DFT results

Within optB86b-vdW on r2SCAN geometries, dissolved Co in HfB2 (hafnium diboride) (P6/mmm) (rich limits set by the pure elements or spontaneous vacancies, ignoring other compounds) (remark: the same calculation in r2SCAN missed its lab check; may not be converged with the cell's size; this route is in doubt) is found to have an activation energy for Hf-vacancy-mediated diffusion at equilibrium under Hf-rich conditions, referenced to the most stable site of 12.75 eV and an equilibrium activation energy for diffusion by the Hf vacancy mechanism, relative to its most stable site (B-rich limit) of 6.21 eV.

A B atom (bonded to 3 Cl, and to Ge of the surface) of intact adsorbed BCl3 on bare Ge(100), with buckled dimers (p(2×2)) (coverage 0.78 per nm²) was studied in r2SCAN ΔSCF on r2SCAN+rVV10 geometries (remark: its lab check passed, but had no case like this; partly dissociated, with a bond stretched by over 18%; at best metastable, as a reacted form is lower; less sure, as electrons probably drifted into a level that the hole pulls down), where its B 1s binding energy (referenced to the vacuum level of the adsorbate-free surface, calibrated to one measured line) equals 196.16 eV.

Within PBEsol on HSE06 geometries, a pair made of O-site C and Hf-site Si (C_O–Si_Hf) in ferroelectric orthorhombic hafnium dioxide (charge +1, spin 1/2, on the O site with 4 Hf at a mean 2.18 Å, about C1 symmetry, nucleus: Hf with 7 O at 2.03 to 2.27 Å, 3.47 Å from the atom with the most spin) (remark: the electron may be partly the host's own; the isotropic part lacks core polarization) is found to have an isotropic hyperfine coupling constant of ¹⁷⁷Hf of 16.5 MHz and a dipolar ¹⁷⁷Hf hyperfine coupling constant T (A∥ = a_iso + 2T) of 1.32 MHz.

Diffusion of interstitial Li in Ti2CN (I41/amd) (an ordered alloy) was studied in PBEsol on r2SCAN geometries (remark: not checked against measurements), where its migration energy along [100] equals 1.49 eV, its migration barrier in all three dimensions equals 1.58 eV and its transition-state solution energy of Li, highest saddle, vs. elemental bulk Li equals 5.53 eV.

Within DFT-r2SCAN, the Mo_Co substitution at the CSL Σ5 (310)[001] symmetric tilt boundary in CaF2-structured CoSi2 (substituting on the most open Co site, one solute atom per 0.89 nm²) (remark: not checked against measurements; it has split into two defects; the solute relaxes over 1 Å off that site) is found to have a segregation energy from its most stable form, off the lattice sites beside an empty Co site, in bulk CoSi2 (negative if bound) of -2.52 eV.

Within DFT-HSE06, monoclinic (P21/c) Hf0.75Zr0.25O2 with Y on 12.5% of the cation sites and compensating vacancies on 3.12% of the O sites (stress-free, one quasi-random Hf21Zr7Y4O62 cell) (remark: not checked against measurements) is found to have an orientationally averaged ε∞ of 4.20.

Within DFT-HSE06, an O vacancy near the interfaces of ZrO2 over SiO2 on Si(001) (1.7 Å into the amorphous SiO2 from interface 3, the second interface of SiO2 with ZrO2, at a site bonded to 2 Si) (remark: one site in one model) is found to have a total spin magnetization in charge state +2 of 0.00 μ_B and a shortest distance between Si atoms on opposite sides of the vacancy, charge state +2 of 3.96 angstrom.

La-site Bi (Bi_La) in A-lanthanum(III) oxide (net spin 1 μB at charge -1 and 0 μB at charge -2) was studied in DD-r2SCAN + one-dimensional multiphonon theory with HSE06 coupling (remark: one charge is never the lowest (negative U); the same atoms are lower as another defect; depends on where the coupling is taken; such values missed their lab check badly, and real capture can be far faster), where its direct MPE electron capture cross section at 300 K (initial charge -1) equals 2.3e-17 cm².

substitutional Nb at the Rh site of the Σ5 (310)[001] symmetric tilt grain boundary in CsCl-type RhAl (one solute atom per 0.84 nm²) was studied in RPBE (remark: not checked against measurements), where its Rice-Wang strengthening energy per solute atom (positive = strengthening, negative = embrittling), solute in its most stable site on either fracture surface equals 0.60 eV.

Within r2SCAN+rVV10, Si(OEt)4 adsorbed on fluorinated β-Ga2O3(010), with 2.9 terminal F and 8.7 bridging F per nm² (coverage 0.73 per nm², intact) (remark: the surface is metastable, as it has a lower form) is found to have a net QTAIM charge of the adsorbate of 0.27 e and a vacuum level shift ΔE_vac due to adsorption of -1.29 eV.

Al(CH3)2Cl* on acac-precovered Al-terminated RuAl(100) (2.5 acac per nm²) (1.61 nm² cell, acac: acetylacetonate) was studied in RPBE//rev-vdW-DF2 (remark: the same calculation in rev-vdW-DF2 missed its lab check on clean surfaces; the clean surface's cell may differ in width; it binds differently on the clean surface), where its adsorption energy difference from the bare surface (positive if weaker) equals 0.74 eV.

Within DFT-r2SCAN, a Zn atom (bonded to 4 O; 3.31 Å from the defect) at interstitial H (charge -1; as H on metal; nearest metals In at 1.9 Å, In at 2.0 Å, Zn at 2.3 Å, Zn at 2.8 Å and In at 3.2 Å) in amorphous In-Ga-Zn oxide (In:Ga:Zn = 3:1:2) (remark: not checked against measurements; a learned potential made the glass; usually not the lowest form at this charge; without the cell's charged background, about 0.2 eV higher per unit of positive charge; with the core hole its sign may differ) is found to have a ΔEB(Zn 1s, initial state) with respect to the pristine-film Zn average of -0.23 eV and a Zn 1s binding energy shift in the initial-state approximation, relative to the same atom without the defect of -0.16 eV.

A surface Zn atom (bonded to 2 O and 2 F, and to Cl of the adsorbate; 2.6 Å below the adsorbate-free surface's top heavy atom) beside reacted TiCl4 (split into Cl3Ti (on F, O and Zn) and Cl (on Zn)) on wurtzite ZnO(10-10) fluorinated to 11.9 F/nm² (coverage 0.75 per nm²) was studied in r2SCAN ΔSCF on r2SCAN+rVV10 geometries (remark: its lab check passed, but had no case like this; the surface is metastable, as it has a lower form; its calibration, in a metal, may not carry over; other products may be lower), where its Zn 2p3/2 binding energy (referenced to the vacuum level of the adsorbate-free surface, calibrated to one measured line) equals 1028.73 eV.

interstitial H near the interface of amorphous SiO2 on monolayer MoS2 (5.1 Å into the amorphous SiO2 from interface 2, bonded to 1 O at charge +1, bonded to 1 Si at charge -1) was studied in r2SCAN+rVV10 (remark: one site in one model; one charge is only metastable; its depth differs with its charge; the same calculation in HSE06 missed its lab check), where its ε(+1/0) − E_VBM (monolayer MoS2) equals 2.10 eV.

Within DFT-HSE06, O-site C (C_O) in MgO (magnesia) (net spin 2 μB at charge 0 and 1 μB at charge -1) is found to have a (0/-1) defect level above the top of the valence band of 3.73 eV and a (0/-1) defect level below the bottom of the conduction band of 2.81 eV.

Within RPBE//rev-vdW-DF2, an additional CH3 on Ru(0001) already covered with 5.9 CH3/nm² (1.02 nm² cell) (remark: the same calculation in rev-vdW-DF2 missed its lab check on clean surfaces) is found to have a ΔE_ads (negative for stable adsorption) of -1.47 eV and an adsorption energy difference from the bare surface (positive if weaker) of 0.32 eV.

gaseous SePhCl (name: chloro(phenyl)selenium) was studied in r2SCAN-D4//ωB97X-D3(BJ) (remark: not checked against measurements), where its VIE equals 8.39 eV, its adiabatic ionisation energy equals 7.90 eV, its electron affinity (vertical) equals 0.77 eV, its adiabatic electron affinity equals 1.92 eV and its VDE (anion) equals 3.03 eV.

wurtzite GaN alloyed with Ca and Zr at 16.7% and 16.7% of the cation sites, respectively ((0001) film at 0% biaxial strain, one quasi-random Ga32Ca8Zr8N48 cell, lowest unconstrained path found for polarization reversal in 48 formula units) was studied in HSE06 on r2SCAN+rVV10 geometries, where its calculated bandgap (at the transition state) equals 2.8 eV.

Within DFT-r2SCAN, an excess hydrogen atom in a-Ta50Si20N30 (in one cell, at the highest saddle of the easiest endless path, with nearby atoms Si 1.88, Ta 1.91, Ta 2.35 Å away, without zero-point energy) (remark: not checked against measurements; for H in metallic glasses such barriers are mostly above the measured ones; a learned potential made the glass) is found to have an activation energy for permeation per atom relative to H2 gas of 0.86 eV and an activation energy of the diffusion coefficient of 0.97 eV.

Within DFT-r2SCAN, Cl_i defect in amorphous Ga-Zn oxide, cation ratio Ga:Zn = 5:1 (mean over sites, Fermi level at the conduction band minimum, against ½Cl2) (remark: a learned potential made the glass; not checked against measurements) is found to have an E_form, charge state -1 of -1.22 eV.

Zr-site Os (Os_Zr) in monoclinic zirconium oxide (charge -3, spin 1/2, about C1 symmetry, nucleus: Os with 4 O at 1.97 to 2.09 Å and 1 Zr at 2.64 Å, part of the defect and with the most spin) was studied in DFT-HSE06 (remark: transition-metal guests' couplings missed their lab check; this charge is never the stable one; much of the isotropic part may be the PAW potential's error; the PAW potential made test molecules' isotropic parts too large; the orbital term is left out, and may be large; the isotropic part lacks core polarization; in a test radical the isotropic part was over 25% off the all-electron value), where its smallest-magnitude principal value of the ¹⁸⁹Os hyperfine tensor equals -205 MHz, its principal ¹⁸⁹Os hyperfine coupling constant (second largest in magnitude) equals -223 MHz and its largest-magnitude principal value of A(¹⁸⁹Os) equals -435 MHz.

Within r2SCAN+rVV10, a short-circuited TiN(111)/Al0.67Sc0.33N(0001)/TiN(111) capacitor with a wurtzite film and Ti-terminated electrodes (8 cation planes thick, ordered alloy with zigzag chains of the rarer cation, rock-salt TiN strained to fit the film, abrupt single-domain model, with Hf in place of all the outermost cations at its top interface, polarized toward the top interface, planes counted from the interface that the polarization points away from) (remark: not checked against measurements; the electrode is strained by up to 5.6%) is found to have a polar cation–anion off-centring along the film normal in cation layer 1 of 0.61 angstrom, a polar cation–anion off-centring along the film normal in cation layer 2 of 0.50 angstrom, a polar cation–anion off-centring along the film normal in cation layer 3 of 0.51 angstrom, a polar cation–anion off-centring along the film normal in cation layer 4 of 0.52 angstrom, a polar cation–anion off-centring along the film normal in cation layer 5 of 0.52 angstrom and a polar cation–anion off-centring along the film normal in cation layer 6 of 0.50 angstrom.

The reaction O-H* + SiH2(NEt2)2 → O-SiH2(NEt2)* + HNEt2 (first ligand exchange) on hydroxylated bixbyite In2O3(111) surface with a bridging OH density of 3.4 nm⁻² (1.78 nm² cell) was studied in r2SCAN+rVV10 (remark: a more strongly bound state lies off this path), where its zero-point correction to E_ads before reaction equals 0.05 eV.

A pair made of Si-site vanadium and the Si vacancy in 4H-carborundum (on the hexagonal site of Si and the quasi-cubic site of Si, net spin 2 μB at charge -1 and 1 μB at charge -2) was studied in HISS (remark: the spin is unsure; a lower electronic state was found; such values missed their lab check), where its reorganisation energy λ for q = -1, starting at the q = -2 equilibrium geometry equals 0.43 eV, its HR factor, q = -1, starting at the q = -2 geometry equals 9.4, its effective harmonic phonon energy of the q = -1 potential energy curve in the -1/-2 configuration coordinate diagram equals 39 meV, its reorganisation energy λ for q = -2, starting at the q = -1 equilibrium geometry equals 0.49 eV, its HR factor, q = -2, starting at the q = -1 geometry equals 9.6 and its effective harmonic phonon energy of the q = -2 potential energy curve in the -1/-2 configuration coordinate diagram equals 46 meV.